Task: estimate the DFT (PBEsol) result for TaW (space group Cmmm) (remark: doubtful: it includes the strain energy of another functional's geometry).
Answer: formation energy -0.1 eV/atom

Q: What does DFT-LDA give for MgZrO3 (space group P4mm)?
A: The mean atomic volume is 13 A^3/atom.

Q: What does r2SCAN meta-GGA give for Cu3NbSe2S2 (space group Cmm2) (+0.5% (001) biaxial strain)?
A: The length of lattice vector a is 7.801 Å, the cell parameter along the b axis is 8.050 Å, the lattice constant c is 5.561 Å, the crystallographic density Dx is 4.808 g/cm^3, the average distance from each atom to its closest neighbor is 2.353 Å and the min. Se–1NN distance is 2.440 Å.

Task: estimate the PET-OMat-S (machine-learned potential) result for IrCo (space group P63/mmc) (+2.4% biaxial strain in the (0001) plane) (remark: not the ground state).
Answer: energy relative to the unstrained structure 22.65 meV atom⁻¹ and mean in-plane stress σ∥ (positive = tensile) 11.27 GPa

Task: estimate the revPBE+D3(BJ) result for Cd2HgSSe2 (space group I-4m2).
Answer: lowest ω_opt(Γ) (< 0 if imaginary) 16.90 cm^-1

Task: estimate the DFT (PBEsol) result for MgCdSSe (space group R3m) (+2.4% strain along the [0001] axis, no transverse cell relaxation) (remark: without LO-TO splitting).
Answer: top zone-centre optical mode 320 cm^-1

Task: estimate the r2SCAN meta-GGA result for Mn2Fe5 (space group R-3m) (remark: doubtful: it includes the strain energy of another functional's geometry).
Answer: formation energy 0.7 eV/atom

Task: estimate the DFT (PBE) result for t-PtBi2 (+1.2% (0001) biaxial strain).
Answer: electronic density of states near the Fermi level (within about 0.2 eV) 0.445 states/eV per atom and mean in-plane stress σ∥ (positive = tensile) 1.079 GPa

Task: estimate the DFT (PBEsol) result for Li2PbMgAsPO8 (space group P3).
Answer: crystallographic density Dx 5.062 g/cm^3, average distance from each atom to its closest neighbor 1.781 Å, length of lattice vector a 5.079 Å, lattice constant c 7.038 Å and average Pb-site bond length (12 nearest neighbors) 2.852 Å

Task: estimate the DFT (PBEsol) result for PbSnSbCl (space group R3m).
Answer: length of lattice vector a 4.460 Å, lattice constant c 20.67 Å, crystallographic density Dx 6.758 g/cm^3, average distance from each atom to its closest neighbor 3.048 Å, min. Cl–1NN distance 3.088 Å and maximum distance from Cl to its first-shell neighbors 3.176 Å

Task: estimate the EAM (force field) result for Fe3PtNi8 (space group Pmmm) (-3% (001) biaxial strain).
Answer: energy relative to the unstrained structure 11.28 meV atom⁻¹ and mean in-plane stress σ∥ (positive = tensile) -5.820 GPa

Q: What does r²SCAN+D3(BJ) give for BiSb3SeTe5 (space group Cm) (-1% biaxial strain in the (001) plane)?
A: The energy relative to the unstrained structure is 1.629 meV atom⁻¹ and the mean in-plane stress σ∥ (positive = tensile) is -0.804 GPa.

Q: What does DFT (PBEsol) give for Cs2CuAsBr6 (space group P4/mmm) (remark: doubtful)?
A: The electronic density of states near the Fermi level (within about 0.2 eV) is 0.168 states/eV per atom.

Q: What does DFT (PBEsol) give for Cd2SSe (space group P3m1) (+2.25% (0001) biaxial strain, out-of-plane dimension fixed)?
A: The average distance from each atom to its closest neighbor is 2.590 Å, the min. Cd–1NN distance is 2.557 Å and the maximum distance from Cd to its first-shell neighbors is 2.675 Å.

Q: What does r2SCAN meta-GGA give for MnFeNi2 (space group I-4m2) (+1.2% (001) biaxial strain) (remark: not the ground state)?
A: The magnetic moment per atom is 1.9 Bohr magnetons per atom.

Q: What does r2SCAN meta-GGA give for Tl12NFBr8 (space group P4/m) (strained +1.5% in shear between [001] and [100])?
A: The theoretical band gap Eg is 1.3 eV.